DFT results

[DFT (PBEsol)] MgZnO2 in Pmmn, -2% biaxial strain in the (010) plane: longest distance from Zn to its first shell of neighbours = 2.161 Å, strain normal to the (010) plane = 1.931 %
[DFT (PBEsol)] Zn2CdO3 in Imm2, no. 44, +1.5% equibiaxial strain in (001): longest distance from Zn to its first shell of neighbours = 1.984 Å, strain normal to the (001) plane = -2.468 %
[DFT (PBEsol)] ZnHgPI in Pmm2, no. 25, +1% equibiaxial strain in (001): longest distance from Zn to its first shell of neighbours = 2.329 Å, strain normal to the (001) plane = -1.092 %
[DFT-LDA] Zn3Cd4BeTe8 in Pm, no. 6, +1% equibiaxial strain in (100): longest distance from Zn to its first shell of neighbours = 2.654 Å, strain normal to the (100) plane = -0.882 %
[DFT (PBEsol)] W2ZnMgO8 in P2, no. 3, -2.4% uniaxial strain parallel to [001]: longest distance from Zn to its first shell of neighbours = 2.214 Å, mean transverse strain = 0.801 %
[r2SCAN+D3(BJ)] ZnSn5O6 in Pmm2, no. 25, +1% uniaxial strain parallel to [010]: longest distance from Zn to its first shell of neighbours = 2.032 Å, mean transverse strain = -0.447 %
[DFT (PBE)] MgCdZn2Se4 in Pm, +1.6% biaxial strain in the (001) plane: longest distance from Zn to its first shell of neighbours = 2.558 Å, strain normal to the (001) plane = -1.431 %
[r2SCAN meta-GGA] orthorhombic ZnSiN2 in Pna21, at 5 GPa: longest distance from Zn to its first shell of neighbours = 2.034 Å, change in volume = -2.192 %
[DFT (PBE)] CdZn3O4 in Cm, +2.25% biaxial strain in the (001) plane: longest distance from Zn to its first shell of neighbours = 2.081 Å, strain normal to the (001) plane = -2.527 %
[DFT (PBEsol)] ZnHg3MgTe5 in Imm2, no. 44, +0.75% equibiaxial strain in (100): longest distance from Zn to its first shell of neighbours = 2.680 Å, strain normal to the (100) plane = -0.660 %
[r2SCAN meta-GGA] Zn3Ag3Ge2 in Pmm2, no. 25, +0.8% equibiaxial strain in (001): longest distance from Zn to its first shell of neighbours = 2.931 Å, strain normal to the (001) plane = -1.115 %
[DFT (PBE)] Bi4CdZnO12 in Pm, no. 6, -1.6% equibiaxial strain in (100): longest distance from Zn to its first shell of neighbours = 2.316 Å, strain normal to the (100) plane = 1.296 %
[DFT (PBEsol)] ordered ZnS0.5Se0.5 in Cm, no. 8, -1% equibiaxial strain in (100): longest distance from Zn to its first shell of neighbours = 2.430 Å, strain normal to the (100) plane = 0.661 %
[DFT (PBEsol)] W2ZnCdO8 in P2, no. 3, -1.5% equibiaxial strain in (010): longest distance from Zn to its first shell of neighbours = 2.334 Å, strain normal to the (010) plane = 1.894 %
[r2SCAN meta-GGA] cesium tetrabromozincate in Pnma, no. 62, +1% uniaxial strain parallel to [010]: longest distance from Zn to its first shell of neighbours = 2.413 Å
[r2SCAN meta-GGA] ZnSnSeTe in Pm, no. 6, -2% equibiaxial strain in (001): longest distance from Zn to its first shell of neighbours = 2.573 Å
[DFT (PBEsol)] AlZnRe2Mo2 in Cm, no. 8, +2.4% equibiaxial strain in (100): longest distance from Zn to its first shell of neighbours = 3.250 Å, strain normal to the (100) plane = -2.694 %
[DFT (PBE)] Zn5MgO6 in Cm, no. 8, -2.4% equibiaxial strain in (001): longest distance from Zn to its first shell of neighbours = 1.999 Å, strain normal to the (001) plane = 2.205 %
[DFT (PBE)] ZnBe3O4 in Amm2, no. 38, +2.25% uniaxial strain parallel to [010]: longest distance from Zn to its first shell of neighbours = 1.973 Å, mean transverse strain = -0.467 %
[DFT (PBE)] MgZn3O4 in Pmm2, -0.8% uniaxial strain along [100]: longest distance from Zn to its first shell of neighbours = 2.005 Å, mean transverse strain = 0.277 %
[r2SCAN meta-GGA] Mg2ZnHgSTe3 in Pmm2, +0.5% biaxial strain in the (001) plane: longest distance from Zn to its first shell of neighbours = 2.636 Å, strain normal to the (001) plane = -0.706 %
[DFT (PBEsol)] CdZnSnO4 in Imma, -1.5% uniaxial strain along [100]: longest distance from Zn to its first shell of neighbours = 2.068 Å, mean transverse strain = 0.446 %
[DFT (PBE)] ZnCd2S3 in Imm2, no. 44: longest distance from Zn to its first shell of neighbours = 2.400 Å
[DFT (PBE)] ZnNi2PdSb4 in P2/m, no. 10, -1.5% equibiaxial strain in (100): longest distance from Zn to its first shell of neighbours = 2.851 Å, strain normal to the (100) plane = 1.391 %